Calculated properties

InNbS4 (space group Cmmm, orthorhombic) | DFT-PBEsol | calculated band gap E_g: 0.00 eV
GeS3SeSn (space group P1, triclinic) | DFT-r2SCAN | calculated band gap E_g: 2.20 eV
WO3 (tungsten trioxide) (space group Pm-3m, cubic) | B3PW91 | calculated band gap E_g: 1.89 eV; vs measured: WO3 (phase not stated): band gap = 2.6 eV (direct)
willemite-II silicon nitride | HSE06@PBE | calculated band gap E_g: 5.49 eV; vs measured: Si3N4 (amorphous): band gap = 5.0 eV (approximate value)